Crystal; Symmetry; System; Functional; Result
Tl₂PBi; No. 122; -; r2SCAN; density of electronic states g(E) within roughly 0.2 eV on either side of the Fermi level 0.093 states/eV per atom
CoTa₃; No. 65; 8 GPa; MACE-MPA-0 (machine-learned potential); volume per atom 15.5 Å³ per atom